Within DD-PBE0 on HSE06 geometries, an Ir-on-Zn substitution in wurtzite ZnO (charge +1, spin 1, about Cs symmetry, nucleus: Ir with 5 O at 2.01 to 2.14 Å, part of the defect and with the most spin) (remark: transition-metal guests' couplings missed their lab check; much of the isotropic part may be the PAW potential's error; the PAW potential made test molecules' isotropic parts too large; the orbital term is left out, and may be large; the isotropic part lacks core polarization) is found to have an isotropic ¹⁹³Ir hyperfine coupling a of -50.8 MHz.

Within PBEsol on HSE06 geometries, an Ir-on-Si substitution in 4H-SiC (4H polytype, charge 0, spin 1/2, on the hexagonal site of Si, about Cs symmetry, nucleus: Ir with 4 C at 1.99 to 2.05 Å, part of the defect and with the most spin) (remark: transition-metal guests' couplings missed their lab check; much of the isotropic part may be the PAW potential's error; the PAW potential made test molecules' isotropic parts too large; the orbital term is left out, and may be large; the isotropic part lacks core polarization) is found to have an isotropic ¹⁹³Ir hyperfine coupling a of -12.5 MHz.